CsRbBr₆ (#97), gap: HSE06, wavelength: 589, thickness: 500 by r2SCAN with spin-orbit coupling, by independent particles and with the shift to HSE06's gap, at 589 nm -> refractive index at 589 nm including spin-orbit coupling (for photon energies below the direct gap) 2.38, Δn at 589 nm (with SOC, for hν < direct Eg) 1.092
Hg₆(PF₆)Te₄F₃ (#146), gap: HSE06, wavelength: 589, thickness: 500 by r2SCAN with spin-orbit coupling, by independent particles and with the shift to HSE06's gap, at 589 nm -> refractive index at 589 nm including spin-orbit coupling (for photon energies below the direct gap) 2.12, Δn at 589 nm (with SOC, for hν < direct Eg) 0.014
Sr₄Al₆O₁₂Te (#217), gap: HSE06, wavelength: 589, thickness: 500 by r2SCAN with spin-orbit coupling, by independent particles and with the shift to HSE06's gap, at 589 nm -> refractive index at 589 nm including spin-orbit coupling (for photon energies below the direct gap) 1.77, Δn at 589 nm (with SOC, for hν < direct Eg) 0.000